First-principles data

Task: estimate the r²SCAN+rVV10 result for a 6-atom Ti cluster on monolayer WS2 (lowest heaped or upright form).
Answer: d_min(Ti-Ti) in the cluster 2.46 Å, shortest distance to a surface S atom 2.28 Å, net Bader charge of the cluster 4.02 e, sum of the Hirshfeld spin moments of the cluster atoms 0.4 μB and cluster–support adhesion energy, E_adh (gas-phase cluster fixed in the adsorbed geometry as reference, positive for binding) 8.25 eV

Task: estimate the r²SCAN+rVV10 result for a 4-atom Ti cluster on α-cristobalite SiO2(101) with 4.9 single silanols per nm² (lowest heaped or upright form) (remark: may include a change of the surface itself).
Answer: d_min(Ti-Ti) in the cluster 2.31 Å, shortest distance to a surface O atom 2.01 Å, net Bader charge of the cluster 1.54 e, sum of the Hirshfeld spin moments of the cluster atoms 4.0 μB and cluster–support adhesion energy, E_adh (gas-phase cluster fixed in the adsorbed geometry as reference, positive for binding) 3.39 eV